Computed values

transition-state theory on r²SCAN+rVV10 run on Si(111) with a full layer of H, one on each top Si atom, etch step (*Si)SiH2Cl + H2O(g) → *SiH + SiH2Cl(OH)(g) (H2O breaking the last Si-Si back bond), 1.15 nm² cell (remark: this method missed its lab check on barriers) finished: log10 r (r in s⁻¹ per free site) from the gas phase at 1 Torr, 25 °C = -16.0, log10 r (r in s⁻¹ per free site) from the gas phase at 1 Torr, 250 °C = -8.2, log10 r (r in s⁻¹ per free site) from the gas phase at 1 Torr, 600 °C = -3.9, log10 k (k in s⁻¹) at 25 °C, starting from the adsorbed state = -9.7, log10 k (k in s⁻¹) at 250 °C, starting from the adsorbed state = -0.9